## tetragonal WNi5Al4 (P4/mmm), (001) biaxial strain, ε∥ = +3%, ε⊥ = 0
PET-MAD-S 1.6 (machine-learned potential) results
energy relative to the unstrained cell: 22.96 meV/atom
mean in-plane stress, positive in tension: 9.588 GPa

## monoclinic BaBiO3 (C2/m), +4.5% uniaxial strain along [001], other dimensions held
MACE-MPA-0 (machine-learned potential) results
energy relative to the unstrained cell: 19.46 meV/atom
uniaxial stress, positive in tension: 7.865 GPa

## tetragonal CdZnS2 (P-4m2), biaxially strained by -1.6% in the (110) plane
PET-OMat-S (machine-learned potential) results
energy relative to the unstrained cell: 2.651 meV/atom
mean in-plane stress, positive in tension: -1.150 GPa

## hexagonal Ba5As3 (P63/mcm), (0001) biaxial strain, ε∥ = +4.5%, ε⊥ = 0
r2SCAN results
remark: doubtful
energy relative to the unstrained cell: 39.05 meV/atom

## trigonal Pb2In2S3Po2 (P-3m1), biaxially strained by +2.4% in the (0001) plane
BEEF-vdW results
energy relative to the unstrained cell: 6.031 meV/atom
mean in-plane stress, positive in tension: 1.413 GPa

## tetragonal V2Pd3 (I4/mmm), +3% strain along the [110] axis, no transverse cell relaxation
PET-MAD-S 1.6 (machine-learned potential) results
energy relative to the unstrained cell: 9.541 meV/atom
uniaxial stress, positive in tension: 6.998 GPa

## C2H7N3O2 (P-1), +2.4% biaxial strain in the (010) plane
rVV10 results
energy relative to the unstrained cell: 0.785 meV/atom
mean in-plane stress, positive in tension: 0.578 GPa

## C38-type manganese aluminum germanide, uniaxial [100] strain of +0.5%
PET-OMat-S (machine-learned potential) results
energy relative to the unstrained cell: 0.123 meV/atom
uniaxial stress, positive in tension: 0.533 GPa

## Fe14CoNi (I4/mmm), +2% biaxial strain in the (001) plane, other dimensions held
PBEsol results
remark: doubtful
energy relative to the unstrained cell: 9.633 meV/atom

## V8Zn (I4/mmm), +1% uniaxial strain along [100], other dimensions held
r2SCAN results
energy relative to the unstrained cell: 0.565 meV/atom
uniaxial stress, positive in tension: 1.828 GPa

## hexagonal TaWMo2Co12 (P-6m2), biaxially strained by -1% in the (0001) plane
MACE-MPA-0 (machine-learned potential) results
energy relative to the unstrained cell: 3.641 meV/atom
mean in-plane stress, positive in tension: -5.103 GPa

## hexagonal VPd3 (P63/mmc), biaxially strained by +0.75% in the (0001) plane
SevenNet-0 (machine-learned potential) results
energy relative to the unstrained cell: 1.257 meV/atom
mean in-plane stress, positive in tension: 1.795 GPa

## tetragonal Ni3In4Sn (P4mm), uniaxial [110] strain of +1.5%
PBEsol results
energy relative to the unstrained cell: 1.097 meV/atom
uniaxial stress, positive in tension: 1.433 GPa

## rhombohedral Rb2KAg3Sb2 (R-3m), biaxially strained by +2% in the (10-10) plane
PBEsol results
energy relative to the unstrained cell: 2.116 meV/atom
mean in-plane stress, positive in tension: 0.524 GPa

## tetragonal PdN2F14 (I4/m), biaxially strained by +3% in the (001) plane
rev-vdW-DF2 results
energy relative to the unstrained cell: 1.302 meV/atom
mean in-plane stress, positive in tension: 0.592 GPa

## rhombohedral carbon (R-3m), [1-100]–[11-20] shear strain: +1.2%
rVV10 results
remark: doubtful: the cell may not be fully relaxed
energy relative to the unstrained cell: 1.740 meV/atom
shear stress: 5.114 GPa

## monoclinic Ba3SrMg2Si4O14 (Cm), uniaxial [010] strain of +3%
PBEsol results
energy relative to the unstrained cell: 4.939 meV/atom
uniaxial stress, positive in tension: 3.705 GPa

## cubic Cs2SiH6 (Fm-3m), uniaxial [001] strain of +2%
GAM results
energy relative to the unstrained cell: 0.375 meV/atom
uniaxial stress, positive in tension: 0.413 GPa

## PbHfSiO5 (C2/c), +1.5% biaxial strain in the (100) plane
MACE-MPA-0 (machine-learned potential) results
energy relative to the unstrained cell: 5.475 meV/atom
mean in-plane stress, positive in tension: 4.013 GPa

## cubic Zr3InN (Pm-3m), uniaxial [001] strain of -2%
r2SCAN results
remark: doubtful
energy relative to the unstrained cell: -2.563 meV/atom

## scheelite strontium tungstate (I41/a), uniaxial [110] strain of +1.5%
PBEsol results
energy relative to the unstrained cell: 0.853 meV/atom
uniaxial stress, positive in tension: 1.325 GPa

## TiMnFePt (Pmmm), +2.4% uniaxial strain along [001], other dimensions held
CHGNet 0.3.0 (machine-learned potential) results
energy relative to the unstrained cell: 4.112 meV/atom
uniaxial stress, positive in tension: 3.772 GPa

## monoclinic In8AlGaAs10 (Cm), uniaxial [010] strain of -1%
PET-OMAD-S (machine-learned potential) results
energy relative to the unstrained cell: 0.577 meV/atom
uniaxial stress, positive in tension: -0.713 GPa

## SiC (P-4m2), +0.5% biaxial strain in the (001) plane
MEAM (force field) results
energy relative to the unstrained cell: 0.815 meV/atom
mean in-plane stress, positive in tension: 2.492 GPa

## hcp Ru (P63/mmc), -0.8% biaxial strain in the (0001) plane
EAM (force field) results
energy relative to the unstrained cell: 3.922 meV/atom
mean in-plane stress, positive in tension: -6.072 GPa

## trigonal Co2Al3 (P-3m1), biaxially strained by -1% in the (11-20) plane
MACE-MPA-0 (machine-learned potential) results
energy relative to the unstrained cell: 2.445 meV/atom
mean in-plane stress, positive in tension: -2.920 GPa

## Ca2ZrSnS6 (P21/c), +0.8% biaxial strain in the (001) plane
PET-OMat-S (machine-learned potential) results
energy relative to the unstrained cell: 1.139 meV/atom
mean in-plane stress, positive in tension: 0.998 GPa

## trigonal KCdCrBr6 (P312), biaxially strained by -0.5% in the (0001) plane
SevenNet-l3i5 (machine-learned potential) results
energy relative to the unstrained cell: 0.196 meV/atom
mean in-plane stress, positive in tension: -0.183 GPa

## cubic niobium monoxide (Pm-3m), uniaxial [111] strain of -0.75%
PET-OMAD-S (machine-learned potential) results
energy relative to the unstrained cell: 0.554 meV/atom
uniaxial stress, positive in tension: -1.847 GPa

## monoclinic Cu4Zr2Te5S (Cm), (001) biaxial strain, ε∥ = +4.5%, ε⊥ = 0
PET-OMAD-S (machine-learned potential) results
energy relative to the unstrained cell: 32.29 meV/atom
mean in-plane stress, positive in tension: 4.459 GPa

## hexagonal YIr2In (P63/mmc), +4.5% strain along the [1-100] axis, no transverse cell relaxation
PET-MAD-S 1.6 (machine-learned potential) results
energy relative to the unstrained cell: 23.13 meV/atom
uniaxial stress, positive in tension: 8.025 GPa

## monoclinic Mg2Ir2Ga3 (C2/m), biaxially strained by -2.4% in the (001) plane
r2SCAN results
remark: doubtful
energy relative to the unstrained cell: 9.215 meV/atom